Simulation summary

Task: estimate the PBEsol, with HSE06's band energies result for dysprosium aluminum oxide (DyAlO3) (Pnma, #62).
Answer: ambipolar carrier mobility 7.4 cm²/Vs